Simulation summary

crystal	space group	system	method	remark	result
ZnSnO₂	P4mm	-	B3LYP	-	theoretical band-gap energy 2.90 eV
Fe2Co4InAl	R-3m	+3.6% biaxial strain in the (0001) plane	DFT (LDA)	doubtful	density of states within about 0.2 eV of the Fermi energy 0.392 states/eV per atom; DOS spin polarization near EF 6.20 %